{"formula": "melt-quenched amorphous Ge28Te28Se25Sb19", "xc": "r2SCAN+rVV10", "remark": "a learned potential made the glass", "dielectric constant (electronic part)": 16.2, "static dielectric constant (electronic + ionic)": 33.6}
{"formula": "melt-quenched amorphous Se70Ge19In11", "xc": "r2SCAN+rVV10", "remark": "a learned potential made the glass", "dielectric constant (electronic part)": 6.98, "static dielectric constant (electronic + ionic)": 11.3}
{"formula": "amorphous Ba38B31Si31 oxide", "xc": "r2SCAN+rVV10", "remark": "a learned potential made the glass", "dielectric constant (electronic part)": 2.70, "static dielectric constant (electronic + ionic)": 9.19}
{"formula": "melt-quenched amorphous HfO2-MgO-Al2O3 (19.7 mol% MgO and 9.3 mol% Al2O3, balance HfO2)", "xc": "r2SCAN+rVV10", "remark": "a learned potential made the glass", "dielectric constant (electronic part)": 3.96, "static dielectric constant (electronic + ionic)": 16.4}
{"formula": "melt-quenched amorphous HfO2-Al2O3-SiO2 (23.5 mol% Al2O3 and 19.8 mol% SiO2, balance HfO2)", "xc": "r2SCAN+rVV10", "remark": "a learned potential made the glass", "dielectric constant (electronic part)": 3.54, "static dielectric constant (electronic + ionic)": 12.7}
{"formula": "melt-quenched amorphous Se62Si28Ga10", "xc": "r2SCAN+rVV10", "remark": "a learned potential made the glass", "dielectric constant (electronic part)": 5.46, "static dielectric constant (electronic + ionic)": 7.62}
{"formula": "melt-quenched amorphous SiO2-K2O-MgO (17.6 mol% K2O and 10.6 mol% MgO, balance SiO2)", "xc": "r2SCAN+rVV10", "remark": "a learned potential made the glass; the cells have voids", "dielectric constant (electronic part)": 2.21, "static dielectric constant (electronic + ionic)": 6.12}
{"formula": "melt-quenched amorphous SiO2-CaO (34 mol% CaO, balance SiO2)", "xc": "r2SCAN+rVV10", "remark": "a learned potential made the glass", "dielectric constant (electronic part)": 2.53, "static dielectric constant (electronic + ionic)": 7.96}
{"formula": "amorphous Sb42As11Se47", "xc": "r2SCAN+rVV10", "remark": "a learned potential made the glass", "dielectric constant (electronic part)": 13.1, "static dielectric constant (electronic + ionic)": 31.1}
{"formula": "melt-quenched amorphous ZrO2/TiO2/B2O3-doped SiO2 (12.4 mol% ZrO2, 9.3 mol% TiO2 and 3.1 mol% B2O3)", "xc": "r2SCAN+rVV10", "remark": "a learned potential made the glass", "dielectric constant (electronic part)": 2.53, "static dielectric constant (electronic + ionic)": 5.31}
{"formula": "melt-quenched amorphous SiO2-B2O3-TiO2 (29 mol% B2O3 and 6.5 mol% TiO2, balance SiO2)", "xc": "r2SCAN+rVV10", "remark": "a learned potential made the glass; the cells have voids", "dielectric constant (electronic part)": 2.22, "static dielectric constant (electronic + ionic)": 3.88}
{"formula": "amorphous In52Sn48 oxide", "xc": "r2SCAN+rVV10", "remark": "a learned potential made the glass", "dielectric constant (electronic part)": 4.39, "static dielectric constant (electronic + ionic)": 16.2}
{"formula": "melt-quenched amorphous TiO2-Ta2O5-GeO2-Nb2O5 (23.7 mol% GeO2, 13.6 mol% Ta2O5 and 4.7 mol% Nb2O5, balance TiO2)", "xc": "r2SCAN+rVV10", "remark": "a learned potential made the glass", "dielectric constant (electronic part)": 4.41, "static dielectric constant (electronic + ionic)": 18.5}
{"formula": "melt-quenched amorphous In0.72Zn0.28O1.36", "xc": "r2SCAN+rVV10", "remark": "a learned potential made the glass", "dielectric constant (electronic part)": 4.56, "static dielectric constant (electronic + ionic)": 15.9}
{"formula": "amorphous Al62Zr24Mg14 oxide", "xc": "r2SCAN+rVV10", "remark": "a learned potential made the glass", "dielectric constant (electronic part)": 3.29, "static dielectric constant (electronic + ionic)": 11.4}
{"formula": "melt-quenched amorphous S57Ge25Sb18", "xc": "r2SCAN+rVV10", "remark": "a learned potential made the glass", "dielectric constant (electronic part)": 7.36, "static dielectric constant (electronic + ionic)": 16.4}
{"formula": "melt-quenched amorphous Se51Sb24As17Te8", "xc": "r2SCAN+rVV10", "remark": "a learned potential made the glass", "dielectric constant (electronic part)": 10.2, "static dielectric constant (electronic + ionic)": 23.1}
{"formula": "melt-quenched amorphous Al2O3/P2O5-doped SiO2 (5.4 mol% Al2O3 and 3.3 mol% P2O5)", "xc": "r2SCAN+rVV10", "remark": "a learned potential made the glass; the cells have voids", "dielectric constant (electronic part)": 2.16, "static dielectric constant (electronic + ionic)": 3.96}
{"formula": "melt-quenched amorphous Ga2O3-GeO2-ZnO (34.4 mol% ZnO and 27.4 mol% Ga2O3, balance GeO2)", "xc": "r2SCAN+rVV10", "remark": "a learned potential made the glass", "dielectric constant (electronic part)": 3.52, "static dielectric constant (electronic + ionic)": 11.3}
{"formula": "melt-quenched amorphous Al2O3-SiO2-MgO (33.3 mol% Al2O3 and 14.7 mol% MgO, balance SiO2)", "xc": "r2SCAN+rVV10", "remark": "a learned potential made the glass", "dielectric constant (electronic part)": 2.56, "static dielectric constant (electronic + ionic)": 7.11}
{"formula": "melt-quenched amorphous BaO-doped ZrO2 (17 mol% BaO)", "xc": "r2SCAN+rVV10", "remark": "a learned potential made the glass", "dielectric constant (electronic part)": 4.31, "static dielectric constant (electronic + ionic)": 22.5}
{"formula": "amorphous Zr88Y12 oxynitride with 23% N", "xc": "r2SCAN+rVV10", "remark": "a learned potential made the glass", "dielectric constant (electronic part)": 5.38, "static dielectric constant (electronic + ionic)": 24.8}
{"formula": "melt-quenched amorphous Si0.55N0.08H0.37 (2.264 g/cc)", "xc": "r2SCAN+rVV10", "remark": "a learned potential made the glass", "dielectric constant (electronic part)": 10.9, "static dielectric constant (electronic + ionic)": 13.7}
{"formula": "melt-quenched amorphous GeO2/P2O5-doped SiO2 (12.1 mol% GeO2 and 9.9 mol% P2O5)", "xc": "r2SCAN+rVV10", "remark": "a learned potential made the glass", "dielectric constant (electronic part)": 2.21, "static dielectric constant (electronic + ionic)": 4.20}